With HSEsol, we obtain for tetragonal CsAuC2 [No. 123] a calculated lowest direct bandgap of 2.843 eV. Calculations on the (110) surface of orthorhombic BaSrCdPBi [No. 36] (d_slab = 13.3 Å) with HISS yield a calculated E_gap of 1.09 eV. With DFT-r2SCAN, we obtain for Ti substituting for Mg in post-perovskite MgGeO3 [Cmcm] (1 in 6) (remark: doubtful: the moment doesn't fit the electron count, so bands are partly filled on this k-mesh) a net μ_spin per cell of 1.72 μ_B and a maximum local spin moment of 1.236 μ_B. Calculations on a neutral Sc-on-Ga antisite in ScTi2Ga4 [I4/mmm] (28-atom cell, from the pure elements) with DFT (LDA) (remark: doubtful: it includes the strain energy of another functional's geometry) yield a formation energy of 1.22 eV. With r2SCAN+D3(BJ), we obtain for Rb2VCl5Br [I4mm] a near-EF spin polarization of 99.24 %. Calculations on monoclinic SnBiSe3 [No. 11] with PET-OMat-S (machine-learned potential) yield a cell volume per atom of 30.1 A^3/atom. Calculations on the (100) surface of tetragonal CaZn3Al [No. 107] (d_slab = 10.4 Å) with r2SCAN+D3(BJ) yield an E_vac − EF of 3.81 eV. Calculations on the (100) surface of orthorhombic ordered CdS0.6Te0.4 [No. 44] (d_slab = 4.3 Å) with DFT-r2SCAN yield a conduction band minimum below the vacuum level of 3.50 eV. Calculations on the (110) surface of orthorhombic Ba2CdAsBi [No. 36] (d_slab = 18.3 Å) with DFT-PBEsol yield a γ_surf of 0.66 J/m². Calculations on tetragonal ordered In0.75Ga0.25N [No. 121] with BLYP+D3(BJ) yield a cell volume per atom of 15.1 A^3/atom. Calculations on a (100) slab of Mg3Hf2TiN6 (thickness t ≈ 13 Å (ordered-cell indices), Zn substitution at the outermost Mg sites) with HISS yield a conduction band minimum below the vacuum level of 2.60 eV. With DFT-HSE06, we obtain for the (100) surface of tetragonal CsK2AsO4 [No. 121] (d_slab = 15.9 Å) a γ_surf of 0.32 J/m².